First-principles data

compound  symmetry  theory  result
tetragonal CrTa4W3  P4/mmm  r²SCAN  Ta 5d electron count per atom (filled states) 4.0; centre of gravity of the occupied Ta 5d states with respect to the Fermi energy -2.14 eV; W 5d electron count per atom (filled states) 5.0; centre of gravity of the occupied W 5d states with respect to the Fermi energy -2.08 eV; Cr 3d electron count per atom (filled states) 5.2; centre of gravity of the occupied Cr 3d states with respect to the Fermi energy -1.44 eV
tetragonal NbPSr  P4/nmm  r2SCAN+rVV10  modulus of rigidity 22.8 GPa; modulus of elasticity in tension 58.9 GPa; lateral contraction ratio ν 0.29; mass per unit volume 4.50 g/cc; inverse volume compressibility 39.2 GPa; universal anisotropy index (5G_V/G_R + K_V/K_R − 6) 4.0